Computed values

Formula & Method & Remark & Standard half-cell reduction potential versus SHE [V] \\
\hline
aqueous reduction reaction [WO$_2$F$_2$(OH)$_2$]²⁻ + e⁻ ⟶ [WO$_2$F$_2$(OH)$_2$]³⁻ & ωB97M-V/SMD//B3LYP-D4 with 12 explicit outer waters & the method's mean absolute error on like measurements is 0.19 V; a structure keeps a stray imaginary mode & -1.52 \\